transition-state theory with Eckart tunneling on r2SCAN-D4//ωB97X-D3(BJ) gives the gas-phase reaction Si(OCH3)3(CH2CH2CH3) + C6H5OH → Si(OCH3)2(OC6H5)(CH2CH2CH3) + CH3OH (second reactant: a molecular model of a phenolic hydroxyl; surface modeled: an oxidised carbon mask, or a resist) (remark: not checked against measurements) a log₁₀[k∞(100 °C)/(cm³ molec⁻¹ s⁻¹)] of -28.4, a log₁₀[k∞(200 °C)/(cm³ molec⁻¹ s⁻¹)] of -26.0, a log₁₀[k∞(300 °C)/(cm³ molec⁻¹ s⁻¹)] of -24.3 and a log₁₀[k∞(400 °C)/(cm³ molec⁻¹ s⁻¹)] of -23.2. DFT-LDA gives wurtzite AlN with Ca on 16.7% of the cation sites and Zr on 16.7% of the cation sites (stress-free, one quasi-random Al32Ca8Zr8N48 cell, uniform polarization reversal through the layered hexagonal structure) (remark: not checked against measurements) a ferroelectric switching energy barrier of 118.3 meV per formula unit, an energy of the switched state relative to the initial state, with the dopant sites unchanged of -17.6 meV per formula unit and a switched charge density along c divided by two (Ps) of 110.6 μC cm⁻². CCSD(T)//PBE0-D3(BJ) predicts that the gas-phase reaction TiCp2Cl2 + HF → TiCpFCl2 + CpH (remark: not checked against measurements; the barrier from the reactants' complex may be much higher) has a Δ‡H (one step, 298 K, from separated reactants) of 147.0 kJ/mol. B3LYP-D4/C-PCM gives the transition state in the aqueous cleavage of the Ti-N bond of Ti(OH)3-NHTi(OH)3 (a cluster model of the oxidised surface of a nitride of Ti) by water (helped by NH3) (3 further explicit waters, etchant at 1 mol/L, hydrolysis; at this point: Ti-N breaks) a Ti-N bond distance (bond to the leaving group) of 3.114 Å and an absolute value of the imaginary frequency of 85 cm^-1. HSE06 (relaxed in HSE06) predicts that an interstitial O2 molecule in amorphous InGaZnO4 (at a site beside a void where it rests at charge 0 as a triplet O2 molecule, with O bonded to no metal, and O bonded to Zn at 2.46 Å, Fermi level at the conduction band minimum, against O2 gas) (remark: a learned potential made the glass; not checked against measurements, and a related check on crystals missed; without dispersion; one site in one model) has a formation energy in charge state 0 of 1.29 eV, a formation energy in charge state -1 of 0.00 eV and a formation energy in charge state -2 of -0.32 eV. scalar-relativistic MP2 gives an isolated Zr⁰–La⁰ atom pair (lowest electronic state found, relative to the separate atoms) (remark: not checked against measurements) a potential energy of interaction with the atoms 1.4 Å apart of 50.79 eV, a potential energy of interaction with the atoms 1.5 Å apart of 32.44 eV, a potential energy of interaction with the atoms 1.6 Å apart of 20.07 eV, a potential energy of interaction with the atoms 2 Å apart of -0.238 eV, a potential energy of interaction with the atoms 2.2 Å apart of -2.288 eV and a potential energy of interaction with the atoms 2.4 Å apart of -2.511 eV. ωB97M-V/C-PCM//B3LYP-D4 predicts that the aqueous cleavage of the Si-O bond of Si(CH3)3-OSi(OH)3 (a cluster model of a silylated oxide or low-k film) by NH2OH (by its O) (3 further explicit waters, etchant at 1 mol/L, direct path with no adduct) (remark: this method missed its lab check; the change with temperature is unreliable; a lower path may exist) has a log₁₀(k_TST/s⁻¹) per bond (80 °C, [etchant] = 1 M) of -10.1. LC-ωPBE-D3(BJ)/SMD//B3LYP-D4 gives the aqueous cleavage of the Sb-O bond of Sb(OH)2-OSb(OH)2 (a cluster model of the native oxide of a III-V compound of Sb) by F⁻ (3 further explicit waters, etchant at 1 mol/L, an alternative to the lowest path found, associative path) (remark: this method missed its lab check; rough, as a constrained structure stands in for a saddle) a ΔG‡(25 °C, largest rise from reactants or any earlier minimum) of 73.6 kJ/mol. optB88-vdW//rev-vdW-DF2 gives the elementary step *PH → *H + *P on the Al-terminated (100) surface of RuAl (remark: not checked against measurements) a ΔE_rxn (species adsorbed separately) of -0.78 eV. harmonic transition-state theory on rev-vdW-DF2 predicts that the reaction cyclo[C(CH2CH3)(SiI2)CHCHCHCH]* → (EtCp)* + SiI2* on Si-terminated CoSi2(111) (remark: this method missed its lab check on barriers) has a base-10 logarithm of the forward reaction rate constant in s⁻¹ at 200 °C of 6.0, a base-10 logarithm of the forward reaction rate constant in s⁻¹ at 300 °C of 7.2, a base-10 logarithm of the forward reaction rate constant in s⁻¹ at 400 °C of 8.1 and a log10 of the site-normalized backward rate constant in s⁻¹ at unit coverages, 300 °C of 3.8. r2SCAN+rVV10 with HSE06 band edges predicts that a Fe interstitial in GeAsSe (Pnna) (in the growth that favours it most, with chemical potentials relative to the elements of -0.28 eV for Fe) (remark: a lower state may be missing; not checked against measurements) has a defect formation energy at mid-gap of 1.57 eV. hybrid DFT (HSE06) gives a Sn interstitial in beta-Si3N4 (in the lowest form on its migration path) (remark: not checked against measurements) an algebraically smallest eigenvalue of Pij, the elastic dipole tensor, in the +2 charge state with EF at the valence-band edge (positive if the crystal expands) of -1.6 eV, an elastic dipole tensor, middle principal component, q = +2, EF at VBM, positive if the defect expands the lattice of 17.3 eV and an elastic dipole tensor, max. principal value (q = +2, EF at VBM, > 0 for expansion) of 17.3 eV. transition-state theory on r2SCAN+rVV10 (no better than guessing on published processes) predicts that the initial uptake of bis(ethylcyclopentadienyl)ruthenium after the inhibitor 3-hexyne (100 Pa; a full layer wherever it stays) on clean Ru(0001) surface versus an a-Ta2O5 surface with 4.7 OH groups per nm² (precursor at 10 Pa) (remark: this method missed its lab check on sticking probabilities; first steps on ideal surfaces, not a film's selectivity; one patch of a glass that a learned potential made; the slab has a lower form; this approach missed its lab check on selectivity; uptake on Ru(0001) is rough) has a log10 of the Ru(0001)/Ta2O5 uptake rate ratio at 250 °C of -6.0 and a log10 of the Ru(0001)/Ta2O5 uptake rate ratio at 350 °C of -5.0. scalar-relativistic r2SCAN predicts that an isolated S⁰–Ta⁰ atom pair (lowest electronic state found, the interaction energy over the bare nuclei's repulsion) (remark: not checked against measurements) has a screening function Φ(R = 0.6 Å) of 0.0313, a screening function Φ(R = 0.7 Å) of 0.0215 and a screening function Φ(R = 0.8 Å) of 0.0151. PBE0-D3(BJ) gives the gas-phase reaction Zr(tBu)(NMe2)3 → Zr(NMe2)3 + tBu a d(Zr-C) to the leaving ligand in the reactant of 2.288 Å, a total Wiberg-Mayer bond order to the leaving ligand of 0.70, a relaxed force constant of the breaking bond of 152 N/m, a sum of Bader atomic charges over the leaving ligand in the reactant of -0.57 e and a De (frozen fragment geometries) of 300 kJ/mol. r2SCAN+rVV10 gives nonpolar layered hexagonal AlN in which the layers are held flat and indium substitutes for 25% of all cations while occupying only alternate basal layers (stress-free, Al36In12N48 cell) an average Bader charge per Al atom of 2.51 e, an average Bader charge per In atom of 1.68 e and an average Bader charge per N atom of -2.30 e. scalar-relativistic r2SCAN predicts that an isolated O⁰–V⁰ atom pair (lowest electronic state found, relative to the separate atoms) (remark: not checked against measurements) has a potential energy of interaction with the atoms 0.125 Å apart of 9191.8 eV, a potential energy of interaction with the atoms 0.15 Å apart of 6714.7 eV, a potential energy of interaction with the atoms 0.2 Å apart of 3869.8 eV, a potential energy of interaction with the atoms 0.25 Å apart of 2400.4 eV, a potential energy of interaction with the atoms 0.3 Å apart of 1586.3 eV and a potential energy of interaction with the atoms 0.35 Å apart of 1106.4 eV. ωB97X-D3(BJ) predicts that gaseous CoMe⁻ (quartet, anion of: methylcobalt) (remark: a ground state's spin is unsure) has a Co Hirshfeld charge of -0.56 e, a Hirshfeld fragment charge of the CH3 ligand of -0.44 e, a Hirshfeld spin density on Co of 2.86 and a Hirshfeld spin population on the methyl ligand of 0.14. B3LYP-D4/C-PCM gives the second transition state in the aqueous cleavage of the Si-Si bond of Si(SiH3)(OH)2-SiH3 (a cluster model of silicon) by H2F3⁻ (3 further explicit waters, etchant at 1 mol/L, associative path; at this point: Si-Si breaks and 4 H transfers) a Si–Si distance to the leaving group of 3.532 Å and an absolute value of the imaginary frequency of 42 cm^-1. r2SCAN-D4//PBE0-D3(BJ) gives the gas-phase reaction CoO → Co + O (remark: not checked against measurements) a ΔrH(298 K) of 435.7 kJ/mol. transition-state theory on PBE0-D3(BJ) gives the gas-phase reaction AlMeCl2 + HF → AlMeFCl + HCl (remark: not checked against measurements; the saddle lies below the separated products; the reactants first form a complex; the barrier from the reactants' complex may be much higher; at the collision or kT/h limit) a base-10 logarithm of the per-molecule reaction rate in s⁻¹ at 200 °C and p(co-reactant) = 100 Pa of 7.0. LAK on r2SCAN geometries predicts that a Zn atom (bonded to 4 O; to 5 O without the defect; 3.20 Å from the defect) at interstitial H (charge -1; as H on metal; nearest metals Ga at 1.6 Å, Ga at 1.9 Å, Ga at 2.6 Å, Zn at 2.7 Å and Zn at 3.2 Å) in amorphous Ga-Zn oxide (Ga:Zn = 2:1) (remark: such values missed their lab check; a learned potential made the glass; usually not the lowest form at this charge) has a nuclear quadrupole coupling constant C_Q of ⁶⁷Zn of -20.4 MHz. DFT (r2SCAN) predicts that the hcp Ru(0001) / 3 atomic planes of N-terminated rock-salt TiN(111) / CsCl-type RuAl(110) junction (listed from the bottom up, matched at 12:10:6 surface cells, strained by up to 3.8%, each crystal's close-packed rows turned from the last one's by 27° then 21°) (remark: an idealized interface) has an interlayer distance from the underlying Ru to the TiN of 1.64 Å, a minimum Ru–N separation across the lower Ru/TiN interface of 1.94 Å and a minimum Ru–Ti separation across the lower Ru/TiN interface of 2.73 Å. r2SCAN+rVV10 gives an inhibitor layer of acetylacetone (enol) (bound by Hacac → C5H7O2* + H*) on bare TiSi2 (C54) (001) (1.57 nm² cell) (remark: this method missed its lab check on layers' densities and losses; the slab has a lower form) a saturation density of molecules, until sites are exhausted or further molecules bind over 1.7 eV more weakly than the first of 2.6 molecules per nm². optB88-vdW//rev-vdW-DF2 gives Ni(Me-amd)2 adsorbed on Al/Ni-terminated NiAl(110) precovered with 4.9 CN per nm² (1.64 nm² cell, Me-amd: N,N'-dimethylacetamidinate) (remark: the same calculation in rev-vdW-DF2 missed its lab check on clean surfaces) an adsorption energy (negative values indicate binding) of -3.37 eV. hybrid DFT (HSE06) predicts that N_O in amorphous In-Ga oxide (In:Ga = 2:1) (at an O site originally bonded to Ga at 1.86 Å, Ga at 1.94 Å, In at 2.26 Å) (remark: a learned potential made the glass; not checked against measurements, and a related check on crystals missed; a single hole may be bound too weakly; one site in one model) has an effective correlation energy U of -0.83 eV. rev-vdW-DF2//r2SCAN+rVV10 gives the reaction Si-H* + Si3H8 → Si-SiH3* + SiH3(SiH3) on H/Si(100)-(2×1) at one H per dimer atom (1.18 nm² cell) (remark: r2SCAN+rVV10 missed its lab check on barriers) an activation energy from the adsorbed state of 2.13 eV and a saddle-point energy relative to the isolated reactants of 1.68 eV. r2SCAN+rVV10 predicts that polar orthorhombic (Pca21) Hf0.5Zr0.5O2 with Ca on 9.38% of the cation sites and compensating vacancies on 4.69% of the O sites (stress-free, one quasi-random Zr15Hf14Ca3O61 cell, single domain, axis 1 the long one and 3 along the polarization as counted from fluorite) (remark: not checked against measurements; a more distorted form of the stress-free polar phase is lower) has an elastic modulus C44 of 65 GPa, an elastic modulus C55 of 49 GPa and an elastic modulus C66 of 77 GPa. r2SCAN+rVV10 gives an unsupported (101) nanosheet comprising 12 cationic layers of orthorhombic Pca21-Hf0.5Zr0.5O2 (polar axis c, Hf and Zr in alternate planes, 1×2 cell, with 1 × (O²⁻ added on the positive face and O²⁻ taken off on the negative face) per 74 Å² cell) (remark: not checked against measurements) a layer-averaged cation Bader charge (cation layer 1, numbered from the positive face of the polarisation) of 2.57 e, a layer-averaged cation Bader charge (cation layer 2, numbered from the positive face of the polarisation) of 2.65 e, a layer-averaged cation Bader charge (cation layer 3, numbered from the positive face of the polarisation) of 2.66 e, a layer-averaged cation Bader charge (cation layer 4, numbered from the positive face of the polarisation) of 2.67 e, a layer-averaged cation Bader charge (cation layer 5, numbered from the positive face of the polarisation) of 2.67 e and a layer-averaged cation Bader charge (cation layer 6, numbered from the positive face of the polarisation) of 2.67 e. transition-state theory on RPBE//r2SCAN+rVV10 predicts that the reaction CH3(g) + H* → CH4(g) (abstraction by a radical) at a surface C atom on 4H-SiC(000-1) covered with H (0.98 nm² cell) (remark: r2SCAN+rVV10 missed its lab check on barriers) has a log10 of the rate in s⁻¹ per unoccupied site for gas-phase reactant at 1 Torr crossing the barrier at 1100 °C of 2.8, a log10 of the rate in s⁻¹ per unoccupied site for gas-phase reactant at 1 Torr crossing the barrier at 1350 °C of 3.2 and a log10 of the rate in s⁻¹ per unoccupied site for gas-phase reactant at 1 Torr crossing the barrier at 1600 °C of 3.4. RPBE ΔSCF on r2SCAN+rVV10 geometries predicts that an O atom (bonded to H and O) of intact adsorbed H2O2 on clean Cu(111) (coverage 1.14 per nm²) (remark: at best metastable, as a reacted form is lower) has a BE(O 1s) relative to the Fermi edge with single-line experimental calibration of 531.96 eV. LAK on r2SCAN geometries predicts that a Zn atom (neighbours O at 1.93, 1.98, 2.00 and 2.01 Å; nearest metal In at 2.97 Å; 3.75 Å from the defect) at interstitial H (charge 0; as H on metal; nearest metals Zn at 1.7 Å, Ga at 2.5 Å, In at 2.8 Å, Ga at 2.9 Å and In at 2.9 Å) in amorphous 3:2:1 indium-gallium-zinc oxide (remark: a learned potential made the glass; the isotropic part lacks core polarization; this form is never the stable one in HSE06) has a ⁶⁷Zn isotropic hyperfine parameter A_iso of -6.5 MHz, a ⁶⁷Zn hyperfine coupling Axx (smallest-magnitude principal value) of -4.6 MHz, a principal ⁶⁷Zn hyperfine coupling constant of intermediate magnitude of -6.5 MHz and a principal ⁶⁷Zn hyperfine coupling constant of largest magnitude of -8.4 MHz.